DD-r2SCANH with spin-orbit coupling predicts that Rb2PdSe2 (Immm) has a DD-r²SCANH direct–fundamental gap difference Eg,dir − Eg of 0.59 eV.